formula; space group; case; method; remark; highest optical phonon frequency at Γ [cm^-1]
Au7Cu; Fm-3m; -; DFT-HSE06; without LO-TO splitting; 158
CaPd2Pt2Ag; Imm2; -; DFT-r2SCAN; without LO-TO splitting; 273
Ta₃Ru₄Cu; Pmmm; +4.5% [001] uniaxial strain, lateral dimensions fixed; DFT-r2SCAN; without LO-TO splitting; 215
YTi₂N₃; P3̄m1; -; DFT-r2SCAN; without LO-TO splitting; 577